Computed values

compound, symmetry, system, functional, remark, result
Mo, No. 229, "S–vacancy complex, vacancies in equilibrium, under 1 bar each of H2S and H2, if no compound forms", RPBE on rescaled r2SCAN geometries, not checked against measurements, log10 of the sulfur solubility (atoms per host atom) at 100 °C -23.0; log10 of the sulfur solubility (atoms per host atom) at 400 °C -13.1; log10 of the sulfur solubility (atoms per host atom) at 800 °C -8.4
a-InGaZnO4 (cooling rate 270 K/ps), -, "13 O atoms (those within 4 Å of the defect) at an O vacancy (charge 0; the missing O was bonded to 2 In and 1 Zn; nearest metals Zn at 1.7 Å, In at 1.8 Å, In at 2.3 Å, Ga at 3.2 Å and Ga at 3.2 Å)", r²SCAN, not checked against measurements; a learned potential made the glass, mean initial-state chemical shift in O 1s binding energy with respect to the same sites in the defect-free host 0.01 eV
amorphous SiO2 network, -, one HCl molecule, rev-vdW-DF2 on r2SCAN+rVV10 geometries, not checked against measurements; a learned potential made the glass, "solution energy E_sol at the lowest-energy site (gas-phase reference, negative = bound, median over 5 simulation cells) -0.38 eV"
non-crystalline HfO2 with 6.7 surface OH groups per square nanometer, -, "methoxo(methyl)bis(methylcyclopentadienyl)hafnium adsorbed on a full inhibitor layer of butanethiol (bound by BuSH + OH* → C4H9S* + H2O; 3.3 per nm²), 1.19 nm² cell, gas at 10 Pa", transition-state theory on rev-vdW-DF2//r2SCAN+rVV10, not checked against measurements; one patch of a glass that a learned potential made; with estimated vibrations, "log10 of the fractional coverage of physisorbed or chemisorbed intact molecules in equilibrium with the gas at 250 °C, not counting reactions -6.9"
an intermediate of the gas-phase ligand exchange CuCl + Al(CH3)3 → Cu(CH3) + Al(CH3)2Cl, -, "singlet, with both the old and the new bonds", ωB97X-D3(BJ), -, "S_rel (298 K, 1 bar, separated reactants as zero) -151.7 J/(mol K); r(Cu–Al) for the extra bond linking the two reactants 2.38 Å; Mayer bond order for the additional inter-reactant Cu-Al bond 0.25; net Hirshfeld charge on the first reactant moiety 0.16 e"
a-Si3N4 with 4.3 NH2/nm² and 4.3 NH/nm², -, "reaction N-H* + Ru(PhEt)(Et-chd) → N-Ru(Et-chd)(PhEt·H)* (Ru(PhEt)(Et-chd) = (1-ethyl-1,4-cyclohexadiene)(ethylbenzene)ruthenium), 1.16 nm² cell", HSE06-D3(BJ)//r2SCAN+rVV10, r2SCAN+rVV10 missed its lab check on barriers; a lower path may exist; crowded by its periodic images; its edge-sharing tetrahedra may be unusually reactive; one patch of a glass that a learned potential made; the reference surface relaxed to a lower form; the slab has a lower form, E_TS relative to the separated reactants 0.97 eV
bare Ru(0001), -, "reaction Ru(cymene)(chd) → C16H21Ru* + H* (by C-H scission; Ru(cymene)(chd) = (1,3-cyclohexadiene)(p-cymene)ruthenium) at a full inhibitor layer of aniline (bound by aniline → C6H6N* + ½ H2; 1.9 per nm²), less one molecule per cell,, 1.57 nm² cell, gas at 10 Pa", transition-state theory on r2SCAN+rVV10, not checked against measurements; a higher saddle may lie on the way; crowded by its periodic images; with estimated vibrations, "Arrhenius activation energy of the reaction from the adsorbed state at 250 °C 0.42 eV; log10 of the prefactor of the reaction from the adsorbed state in s⁻¹ at 250 °C 13.1; lg(k/s⁻¹) for the reaction starting from the adsorbed state, 250 °C 9.1"
free-standing (111)-cut slab of CaF₂-type CeO2 (Fm-3m) containing 8 cation planes, -, bare, one-shot HSE06 on r2SCAN+rVV10 orbitals and geometries, not checked against measurements; one-shot gaps come out too wide in this compound; the k-mesh can miss a band edge, bulk-referenced electron affinity (average of the two surfaces) 2.79 eV
Si(NCO)4 adsorbed on hydroxylated α-Al2O3(0001) with 15.3 × 10¹⁴ bridging OH per cm², -, "coverage 0.73 per nm², intact", r2SCAN+rVV10, -, "adsorbate charge state from Bader charge analysis (net charge, electron gain negative) -0.02 e; VL shift upon adsorption 0.14 eV"
wurtzite GaN containing 2.08 at.% boron relative to total cations, -, "stress-free, one quasi-random Ga47BN48 cell, uniform polarization reversal through the layered hexagonal structure", r²SCAN, the same calculation in r2SCAN+rVV10 missed its lab check; real films switch at far lower fields, "forward-switching intrinsic E_c, from the steepest gradient of the energy–polarization path 37.7 MV/cm; intrinsic coercive field from the maximum slope of the switching path, backward 37.7 MV/cm"
isolated neutral Cr–Zn atom pair, -, lowest electronic state found, scalar-relativistic r2SCAN, -, energy of the highest occupied orbital at an internuclear distance of 0.25 Å -5.26 eV; energy of the highest occupied orbital at an internuclear distance of 0.3 Å -5.01 eV; energy of the highest occupied orbital at an internuclear distance of 0.35 Å -4.98 eV; energy of the highest occupied orbital at an internuclear distance of 0.4 Å -6.47 eV; energy of the highest occupied orbital at an internuclear distance of 0.45 Å -5.17 eV; energy of the highest occupied orbital at an internuclear distance of 0.5 Å -4.04 eV
TiO2 (rutile), -, "(111) film strained 50% of the way to the lattice of RhO2, space group Imma, the ideal rutile cell's axes a ≤ b", PBEsol, the same calculation in PBEsol on the r2SCAN+rVV10 structure missed its lab check, ε_∞ along a 7.27; optical dielectric constant along the b axis 7.27; c-axis electronic dielectric constant 8.68
the gas-phase dissociation WO(NMe2)2⁺ → WO(NMe2)⁺ + NMe2, -, -, ωB97M-V//ωB97X-D3(BJ), not checked against measurements; a ground state's spin is unsure; spin-contaminated, D(0 K) 4.94 eV
Sc3RhC4, No. 71, "r2SCAN structure, axes a < b < c", LAK, the lattice has imaginary phonons at 295 K in one or more functionals, "ρλ along the a axis at constant λ 14.0 ×10⁻¹⁶ Ω m²; ρ₀λ product along b (constant mean free path approximation) 11.8 ×10⁻¹⁶ Ω m²; ρλ along the c axis at constant λ 93.9 ×10⁻¹⁶ Ω m²; product of bulk resistivity and electron mean free path ρ_0λ (constant λ, conductivity averaged over directions) 18.0 ×10⁻¹⁶ Ω m²"